According to rev-vdW-DF2, Pt2GaBi (Pmmn) (-2% biaxial strain in the (001) plane) has a mean atomic volume of 20.3 Å3/atom.